Simulation summary

compound; symmetry; method; atomic volume [Å^3/atom]
Y5Pt3Hg2Pb5; I-4m2; r²SCAN; 26.3